Calculated properties

r²SCAN+SOC gives the point defect Va_Hf (q = 0) in Hf2AgZn2 (P4/mbm) (30-atom cell, from the pure elements) (remark: doubtful: it includes the strain energy of another functional's geometry) an energy of formation of 2.90 eV.

HSE06 hybrid DFT gives the point defect Va_Rb (q = 0) in Rb2AgAuH6 (I4/mmm) (40-atom cell, from the pure elements) (remark: doubtful: it includes the strain energy of another functional's geometry) an energy of formation of 3.61 eV.